DFT results

TiCdTeO₆ [No. 149] by r2SCAN+D3(BJ) => CBM effective mass 0.53 m_e
Ni-Cu-Ag compound NiCu₃Ag₂ [No. 164], -1% uniaxial strain along [0001] by r2SCAN+SOC => volume per atom 13.3 Å³ per atom